We ran HSE06 + SOC on LaSiP₃ [#14] and found that its intrinsic thermopower at 900 K with a scattering rate proportional to the density of states is -613 uV/K.

When ZnInPS [R3m] is calculated with HSE06 + SOC, the intrinsic thermopower at 900 K with a scattering rate proportional to the density of states is -916 uV/K.

When Ba8As5F [I-4] is calculated with r²SCAN + SOC (remark: The undoped crystal's own electrons and holes change the coefficient by 10 μV/K or more up to 10¹⁸ per cm³ at 900 K, and the second set's often at heavier doping and lower temperature too. Those values hang on the gap, and on giving electrons and holes the same relaxation time. r2SCAN usually makes a gap too narrow. HSE06 gives these bands a gap of 1.40 eV), the intrinsic thermopower at 600 K with a scattering rate proportional to the density of states is -762 uV/K and the intrinsic thermopower at 900 K with a scattering rate proportional to the density of states is -552 uV/K.

When CuSi₂P₃ [#44] is calculated with r²SCAN + SOC (remark: The undoped crystal's own electrons and holes change the coefficient by 10 μV/K or more up to 10²⁰ per cm³ at 300 K, up to 10²⁰ at 600 K and up to 10²⁰ at 900 K, and the second set's often at heavier doping and lower temperature too. Those values, of which some even have their sign reversed, hang on the overlap, and on giving electrons and holes the same relaxation time. r2SCAN can close a real gap. HSE06 gives these bands a gap of 0.27 eV), the intrinsic thermopower at room temperature with a scattering rate proportional to the density of states is -25 uV/K, the intrinsic thermopower at 600 K with a scattering rate proportional to the density of states is -17 uV/K and the intrinsic thermopower at 900 K with a scattering rate proportional to the density of states is -8 uV/K.